Simulation summary

crystal; system; theory; remark; result
Al on Hf's site in a stack of monoclinic HfO2(001) between Ti3AlC(001) electrodes; distance to the outermost electrode plane 8.5 Å, interface 2, in HfO2 (monoclinic), coordination 7 O, sheet density 7.5×10¹³ cm⁻²; LAK; one site in one model; "q at E_F of the electrode -1 e; Bader charge transfer from defect to electrode, in electrons gained by the electrode -0.16; charge state of the Al atom by Bader charge partitioning 2.60 e"
H_i in an m-HfO2(010) stack with W(110) electrodes on both sides; 9.4×10¹³ defects/cm² in monoclinic HfO2, 10.2 Å from the electrode's outermost atomic layer at interface 2; LAK; "one site in one model; another charge is nearly as low"; "q at E_F of the electrode -1 e; Bader charge transfer from defect to electrode, in electrons gained by the electrode -0.29; charge state of the H atom by Bader charge partitioning -0.56 e"
Cl_O substitution in the Mo(110)/amorphous Al2O3/Mo(110) sandwich containing 6.2 extra O per nm²; within the amorphous Al2O3 layer, d = 8.7 Å from the electrode's outermost plane, interface 1, 3 Al neighbours, 8.9×10¹³ cm^-2; HSE06; one site in one model; "q at E_F of the electrode 1 e; Bader charge transfer from defect to electrode, in electrons gained by the electrode 0.48; nearest-neighbor distance of the Cl atom, to Al 2.17 Å; charge state of the Cl atom by Bader charge partitioning -0.85 e"
O interstitial in an O-enriched TiN(001)/a-ZrO2/TiN(001) stack (+5.2 O/nm²); 9.1 Å from the electrode's outermost atomic layer at interface 2, in the amorphous ZrO2, 8.6×10¹³ cm⁻²; HSE06; "one site in one model; the defect moves or rebonds away from this site"; "q at E_F of the electrode -2 e; Bader charge transfer from defect to electrode, in electrons gained by the electrode -0.70; nearest-neighbor distance of the O atom, to Zr 1.96 Å; charge state of the O atom by Bader charge partitioning -1.30 e"